ScSnTe3 (P21/m) by r2SCAN+rVV10 -> abs. cross section per particle volume (small sphere in water, 400–700 nm) 11 μm²/μm³, abs. cross section per particle volume (small sphere in water, 700–1350 nm) 4.7 μm²/μm³
Ti3IrSe6 (R-3) by r2SCAN -> abs. cross section per particle volume (small sphere in water, 400–700 nm) 16 μm²/μm³, abs. cross section per particle volume (small sphere in water, 700–1350 nm) 8.5 μm²/μm³